- PtFeTi2Sb2 [No. 122]: DFT-r2SCAN (remark: signs depend on the cell's orientation) piezo coefficient d14 19.4 pC/N, piezo coefficient d36 31.5 pC/N
- SnMnAg2S4 [No. 82]: r2SCAN and HSE06 (remark: signs depend on the cell's orientation) piezo coefficient d14 18.1 pC/N, piezo coefficient d15 -1.2 pC/N, piezo coefficient d31 -0.1 pC/N, piezo coefficient d36 9.5 pC/N
- Pb2NbO8Se2Cl [No. 4]: DFT-r2SCAN (remark: signs depend on the cell's orientation) piezo coefficient d14 6.7 pC/N, piezo coefficient d16 3.8 pC/N, piezo coefficient d21 -3.0 pC/N, piezo coefficient d22 10.0 pC/N, piezo coefficient d23 4.1 pC/N, piezo coefficient d25 5.3 pC/N
- HgMg2S3 [No. 43]: DFT-r2SCAN (remark: signs depend on the cell's orientation) piezo coefficient d15 12.7 pC/N, piezo coefficient d24 -13.2 pC/N, piezo coefficient d31 6.5 pC/N, piezo coefficient d32 -6.3 pC/N, piezo coefficient d33 -0.1 pC/N
- zinc-blende MnSe: r2SCAN and HSE06 (remark: signs depend on the cell's orientation) piezo coefficient d14 4.0 pC/N
- V5CuK4O15Cl [No. 75]: r2SCAN and HSE06 (remark: signs depend on the cell's orientation) piezo coefficient d14 -0.8 pC/N, piezo coefficient d15 9.2 pC/N, piezo coefficient d31 -1.2 pC/N, piezo coefficient d33 12.8 pC/N
- Mo2TeSe3 [No. 156]: r2SCAN+rVV10 and r2SCAN (remark: signs depend on the cell's orientation) piezo coefficient d15 -1.9 pC/N, piezo coefficient d22 0.3 pC/N, piezo coefficient d31 0.1 pC/N, piezo coefficient d33 -3.4 pC/N
- Ti3ZrPb4O12 [No. 107]: DFT-r2SCAN (remark: signs depend on the cell's orientation) piezo coefficient d15 -105 pC/N, piezo coefficient d31 23.8 pC/N, piezo coefficient d33 -121 pC/N